Simulation summary

formula; system; theory; remark; initial state (IS) energy with the noninteracting neutral passivated defect and H2O gas molecule as the reference [eV]; TS energy vs. isolated neutral passivated site + H2O(g) [eV]
a Si dangling bond (backed by three C) near the interface of SiO2 on the polar faces of 4H-SiC; 0.8 Å into the 4H-SiC from interface 1, the Si face, (0001), of 4H-SiC against SiO2, total charge 0, reaction: Si-Cl + H2O → Si-OH + HCl; RPBE; "one path at one site in one model; an end point may not be fully relaxed; not checked against measurements"; 0.61; 2.18